Q: What does EAM (force field) give for AuCu2PdPt [Cm, No. 8]?
A: The shear modulus (Hill average) is 47.25 GPa, the Young's modulus (Hill average) is 129.9 GPa, the highest zone-centre vibration of the computed cell is 201.6 cm⁻¹, the energy of mixing from Pd2AuCu2 and Pt2AuCu2 in the C2/m structure is 20.91 meV/atom, the Poisson's ratio (Hill average) is 0.375 and the longitudinal speed of sound in a polycrystal is 3.960 km/s.

Q: What does MACE-MPA-0 (machine-learned potential) give for CaCd4La3Si4 [C2/m, No. 12]?
A: The shear modulus (Hill average) is 35.15 GPa, the Young's modulus (Hill average) is 87.01 GPa, the highest zone-centre vibration of the computed cell is 285.5 cm⁻¹, the Poisson's ratio (Hill average) is 0.238, the longitudinal speed of sound in a polycrystal is 4.236 km/s and the transverse speed of sound in a polycrystal is 2.485 km/s.

Q: What does PBEsol give for AsBi2Ga5P2 [C2, No. 5]?
A: The shear modulus (Hill average) is 35.32 GPa, the Young's modulus (Hill average) is 88.52 GPa, the Poisson's ratio (Hill average) is 0.253, the longitudinal speed of sound in a polycrystal is 4.187 km/s, the transverse speed of sound in a polycrystal is 2.408 km/s and the elastic Debye temperature is 273.6 K.

Task: estimate the MACE-MPA-0 (machine-learned potential) result for MoSi2C3 [P63mc].
Answer: shear modulus (Hill average) 104.5 GPa, Young's modulus (Hill average) 262.5 GPa, elastic constant C11 327.2 GPa, elastic constant C12 87.37 GPa, elastic constant C13 110.5 GPa and elastic constant C33 349.1 GPa

Task: estimate the PBEsol result for Ca2Cl3I3In2 [Cm, No. 8].
Answer: shear modulus (Hill average) 9.25 GPa, Young's modulus (Hill average) 23.52 GPa, highest zone-centre vibration of the computed cell 219.8 cm⁻¹, energy of mixing from CaInCl3 and CaInI3 in the Cmcm structure 2.342 meV/atom, Poisson's ratio (Hill average) 0.272 and longitudinal speed of sound in a polycrystal 2.697 km/s

Q: What does PBEsol give for Ge2PbSi5 [I-42m, No. 121]?
A: The shear modulus (Hill average) is 49.31 GPa, the Young's modulus (Hill average) is 121.1 GPa, the elastic constant C11 is 122.5 GPa, the elastic constant C12 is 48.78 GPa, the elastic constant C13 is 50.31 GPa and the elastic constant C33 is 122.6 GPa.

Task: estimate the PBEsol result for Ge7Si3Sn2 [P3m1, No. 156].
Answer: shear modulus (Hill average) 43.50 GPa, Young's modulus (Hill average) 106.7 GPa, elastic constant C12 36.47 GPa, elastic constant C13 25.90 GPa, elastic constant C33 151.2 GPa and elastic constant C44 34.80 GPa

Q: What does PET-OMat-S+D3(BJ) (machine-learned potential) give for HfGe2Si3N8 [R-3m]?
A: The shear modulus (Hill average) is 170.2 GPa, the Young's modulus (Hill average) is 411.4 GPa, the elastic constant C11 is 497.6 GPa, the elastic constant C12 is 116.8 GPa, the elastic constant C13 is 101.7 GPa and the elastic constant C33 is 480.0 GPa.

Q: What does PET-OMAD-S (machine-learned potential) give for CuMoPtW [Pmmm, No. 47]?
A: The shear modulus (Hill average) is 92.03 GPa, the Young's modulus (Hill average) is 246.5 GPa, the Poisson's ratio (Hill average) is 0.339, the longitudinal speed of sound in a polycrystal is 4.914 km/s, the transverse speed of sound in a polycrystal is 2.423 km/s and the elastic Debye temperature is 334.0 K.

Task: estimate the PET-OMat-S+D3(BJ) (machine-learned potential) result for CdCu2Se4Si [I-42m, No. 121].
Answer: shear modulus (Hill average) 22.71 GPa, Young's modulus (Hill average) 61.32 GPa, elastic constant C11 89.47 GPa, elastic constant C12 63.15 GPa, elastic constant C13 58.75 GPa and elastic constant C33 77.97 GPa

Task: estimate the PET-OMAD-S (machine-learned potential) result for C4CaN4S4Sr [C2, No. 5].
Answer: shear modulus (Hill average) 14.53 GPa, Young's modulus (Hill average) 35.96 GPa, Poisson's ratio (Hill average) 0.238, longitudinal speed of sound in a polycrystal 4.182 km/s, transverse speed of sound in a polycrystal 2.453 km/s and elastic Debye temperature 310.7 K

Q: What does PET-OMat-S (machine-learned potential) give for Li2SiSrTe4 [I222, No. 23]?
A: The shear modulus (Hill average) is 11.38 GPa, the Young's modulus (Hill average) is 29.94 GPa, the Poisson's ratio (Hill average) is 0.315, the longitudinal speed of sound in a polycrystal is 3.117 km/s, the transverse speed of sound in a polycrystal is 1.619 km/s and the elastic Debye temperature is 172.5 K.

Task: estimate the MACE-MPA-0 (machine-learned potential) result for BiGaNb6 [Pm-3, No. 200].
Answer: shear modulus (Hill average) 87.50 GPa, Young's modulus (Hill average) 220.1 GPa, elastic constant C11 280.7 GPa, elastic constant C12 86.71 GPa, elastic constant C44 81.67 GPa and Poisson's ratio (Hill average) 0.258

Task: estimate the PET-OMat-S (machine-learned potential) result for AgInSn [Cm, No. 8].
Answer: shear modulus (Hill average) 6.31 GPa, Young's modulus (Hill average) 18.11 GPa, Poisson's ratio (Hill average) 0.435, longitudinal speed of sound in a polycrystal 2.651 km/s, transverse speed of sound in a polycrystal 0.896 km/s and elastic Debye temperature 105.1 K

Task: estimate the PET-OMat-S (machine-learned potential) result for Ga2InN4Y [P3m1, No. 156].
Answer: shear modulus (Hill average) 52.43 GPa, Young's modulus (Hill average) 138.1 GPa, elastic constant C11 210.9 GPa, elastic constant C12 79.63 GPa, elastic constant C13 78.09 GPa and elastic constant C33 242.1 GPa

Task: estimate the PET-OMat-S (machine-learned potential) result for LaAuNiZn [R3m].
Answer: shear modulus (Hill average) 25.99 GPa, Young's modulus (Hill average) 70.14 GPa, elastic constant C11 120.1 GPa, elastic constant C12 66.25 GPa, elastic constant C13 54.57 GPa and elastic constant C33 108.8 GPa